First-principles data

PdIr3Ce2Si4 (P-4m2) (under an applied pressure of 2.5 GPa) was studied in DFT (PBEsol) (remark: doubtful), where its net magnetic moment μ equals 0.06 Bohr magnetons per atom.
SnCu14Mn (P4/mmm) (at the lattice parameters of MnNi14Sn) was studied in DFT (PBEsol), where its net magnetic moment μ equals 0.25 Bohr magnetons per atom.
OsBa2P2 (I4/mmm) (under an applied pressure of 4 GPa) was studied in r2SCAN+SOC, where its net magnetic moment μ equals 0.06 Bohr magnetons per atom.
Within HSE06 hybrid DFT, Fe2CuIO6 (R3) (at the lattice parameters of CuNi2IO6) is found to have a net magnetic moment μ of 1.00 Bohr magnetons per atom.
Within HSE06 hybrid DFT, NbCo3NiAg (Cm) (Cm order with 33% unlike pairs) is found to have a net magnetic moment μ of 0.85 Bohr magnetons per atom.
Al2FeSr (P21/m) was studied in optB88-vdW, where its net magnetic moment μ equals 0.00 Bohr magnetons per atom.
Within MS0, 1T-VTe2 (P-3m1) (+3% biaxial strain in the (0001) plane, other dimensions held) is found to have a net magnetic moment μ of 0.46 Bohr magnetons per atom.
Within TASK, AgPd2Mo (P4/mmm) (under an applied pressure of 16 GPa) is found to have a net magnetic moment μ of 0.80 Bohr magnetons per atom.
Within r2SCAN meta-GGA, Pd2PtMn (P4/mmm) (at the lattice parameters of MnPtNi2) is found to have a net magnetic moment μ of 1.13 Bohr magnetons per atom.
Al4FeMn3 (P4/mmm) (-1.5% [001] uniaxial strain) was studied in MGGAC, where its net magnetic moment μ equals 1.40 Bohr magnetons per atom.
CoTi2 (I4/mmm) was studied in DFT-LDA, where its net magnetic moment μ equals 0.00 Bohr magnetons per atom.
SnZn2Co4Fe (P4/mmm) was studied in r2SCAN meta-GGA, where its net magnetic moment μ equals 0.87 Bohr magnetons per atom.
Within rVV10, NiCO5 (P1) (AFM ↑↑↓↓) is found to have a net magnetic moment μ of 0.00 Bohr magnetons per atom.
Within GAM, PdPt6Fe5 (Cmmm) (collinear AFM, moments changing sign from one (100) plane to the next) is found to have a net magnetic moment μ of 0.00 Bohr magnetons per atom.
Within OFR2, Ta4WCrZr2C8 (P-1) (biaxially strained by +3% in the (001) plane) is found to have a net magnetic moment μ of 0.13 Bohr magnetons per atom.
LiVSe2 (P-3m1) (at 4 GPa) was studied in DFT (PBEsol), where its net magnetic moment μ equals 0.49 Bohr magnetons per atom.
Gd2CN2O2 (P-3m1) (at the lattice parameters of Ho2CN2O2) was studied in rVV10+U+SOC, where its net magnetic moment μ equals 1.99 Bohr magnetons per atom.
Within r2SCAN meta-GGA, Hf2ReMn3 (R-3m) is found to have a net magnetic moment μ of 0.72 Bohr magnetons per atom.
Within DFT (PBEsol), Co6Pt2SiGe3 (P3m1) is found to have a net magnetic moment μ of 0.16 Bohr magnetons per atom.
CoSmSi (P4/nmm) (under an applied pressure of 3 GPa) was studied in r2SCAN meta-GGA, where its net magnetic moment μ equals 2.05 Bohr magnetons per atom.
Ni3Pt2Co3Fe8 (Amm2) (biaxially strained by +0.8% in the (100) plane) was studied in DFT (PBEsol), where its net magnetic moment μ equals 1.77 Bohr magnetons per atom.
LuTi2FeN (P4/mmm) (at 3 GPa) was studied in DFT (PBEsol), where its net magnetic moment μ equals 0.35 Bohr magnetons per atom.
Within HSE06+D3(BJ), Sn2VS4Se2 (Cm) (collinear AFM, moments changing sign from one (001) plane to the next) is found to have a net magnetic moment μ of 0.00 Bohr magnetons per atom.
La2FeTe (R-3m) (on the lattice of La2GaTe) was studied in HSE06 hybrid DFT, where its net magnetic moment μ equals 0.13 Bohr magnetons per atom.
Within HSE06 hybrid DFT, CoCu2I4 (Fmm2) is found to have a net magnetic moment μ of 0.00 Bohr magnetons per atom.
Within r2SCAN meta-GGA, FeIr3 (Cmcm) (biaxially strained by -1% in the (001) plane) is found to have a net magnetic moment μ of 0.00 Bohr magnetons per atom.
Within SCAN, Al6Ga2Fe (P-62m) is found to have a net magnetic moment μ of 0.06 Bohr magnetons per atom.
NiPt2Co2 (Imm2) was studied in SCAN+rVV10, where its net magnetic moment μ equals 1.07 Bohr magnetons per atom.
Within r2SCAN meta-GGA, RaCrS2 (P4/nmm) (+4.5% biaxial strain in the (001) plane) is found to have a net magnetic moment μ of 1.00 Bohr magnetons per atom.
AgErTe2 (P-421m) was studied in HSE06 hybrid DFT, where its net magnetic moment μ equals 0.75 Bohr magnetons per atom.
CdNi3 (I4/mmm) (at the lattice parameters of Ni3Ga) was studied in r2SCAN+SOC, where its net magnetic moment μ equals 0.32 Bohr magnetons per atom.
Within PBEsol+SOC, CeScSi (I4/mmm) is found to have a net magnetic moment μ of 0.29 Bohr magnetons per atom.